When hexagonal B2Fe3U (#191) is calculated with rSCAN, the DOS near E_F (about ±0.2 eV) is 0.479 states/eV per atom. We ran vdW-DF-cx on orthorhombic Al6Au6Ti (#71) and found that its DOS near E_F (about ±0.4 eV) is 0.396 states/eV per atom. When orthorhombic Cu2SiSrTe4 (#23) is calculated with WC, the volume is 27.6 Å³ per atom. We ran DFT-PBEsol on tetragonal Al3CoNi3Pt (#99) and found that its c33 is 222.2 GPa, its c44 is 141.3 GPa, its VRH Poisson's ratio is 0.340, its isotropic aggregate V_P is 5.710 km s⁻¹, its v_t (polycrystal) is 2.815 km s⁻¹ and its Debye characteristic temperature from elastic data is 413.1 K. When cubic AgAl4Co3 (#229) is calculated with WC, the net spin moment is 0.14 Bohr magnetons per atom. We ran DFT-PBEsol on monoclinic N5Sb3 (#15) and found that its volume is 17.3 Å³ per atom. We ran WC on orthorhombic Ir2MgSn2 (#59) (remark: doubtful: it includes the strain energy of another functional's geometry) and found that its relative energy vs. the P-3m1 polymorph is -20.05 meV/atom. When monoclinic AlF10GaNa4 (#12) ([100], [010] shear strain component = +3.6%) is calculated with DFT-PBEsol, the median optical transition energy is 14.46 eV, the ΔE vs. the undeformed cell is 0.813 meV/atom and the shear stress τ is 0.558 GPa. We ran DFT (r2SCAN) on rhombohedral Cu6Ta7 (#166) and found that its volume is 14.9 Å³ per atom. We ran DFT (r2SCAN) on rhombohedral Ir3Te2 (#155) and found that its volume is 20.1 Å³ per atom. When La3Rh4Ge4 (Immm) is calculated with LAK (remark: doubtful: it includes the strain energy of another functional's geometry), the ΔE_f is -0.96 eV/atom. We ran rev-vdW-DF2 on trigonal SSe3Sn2 (#156) (remark: doubtful: it relaxed to a cell whose proportions differ from the given one's by over 8%) and found that its DOS near E_F (about ±0.2 eV) is 0.465 states/eV per atom. When rhombohedral HgMg4S2Te3 (#160) is calculated with PET-OMAD-S (machine-learned potential), the bulk modulus B is 42 GPa. When tetragonal Co3Mn (#123) is calculated with PBEsol+DMFT, the largest paramagnetic-state d-shell local moment at long times is 3.075 μB and the largest instantaneous d-shell magnetic moment is 3.351 μB. We ran DFT (r2SCAN) on In4AlAs5 (Cm) and found that its effective mass of electrons is 0.04 mₑ. We ran rev-vdW-DF2 on trigonal S6TiZr2 (#162) (P-31m-type order, 67% pairs of dissimilar atoms) and found that its volume is 21.2 Å³ per atom. When Cd8S6TeSe (Pm) (on the lattice of Hg8S6TeSe) is calculated with mBJ, the directionally averaged hole effective mass (harmonic mean) is 0.628 mₑ. We ran DFT (r2SCAN) on tetragonal In2SnZr5 (#139) and found that its volume is 22.2 Å³ per atom. We ran DFT-PBEsol on CoPt7 (Fm-3m) (spins ferromagnetic) and found that its volume is 14.6 Å³ per atom. When cubic Ni7Ta (#225) (+3% [110] uniaxial strain, lateral dimensions fixed) is calculated with DFT-PBEsol (remark: doubtful), the spin polarisation near the Fermi level is -28.43 % and the largest local magnetic moment (spin contribution) is 0.392 μB. We ran TPSSh on monoclinic Mg2PbTe4Zn (#6) (uniaxial strain ε = +1% along [100]) and found that its strong-absorption edge at α = 10 × 10⁴ cm⁻¹ is 2.475 eV, its reflectance (589 nm) is 28.21 %, its n(589 nm) is 3.265, its Im(ñ) at 589 nm is 0.038, its n(193 nm) is 1.672 and its Im(ñ) at 193 nm is 2.151. We ran hybrid DFT (HSE06) on PbBi4S7 (Cm) and found that its calculated direct band gap is 1.363 eV. When monoclinic Ge2NiP3 (#8) is calculated with SCAN, the volume is 18.5 Å³ per atom. We ran DFT-PBEsol on Rh4CuZnGa2 (I4mm) and found that its calculated energy band gap is 0.00 eV.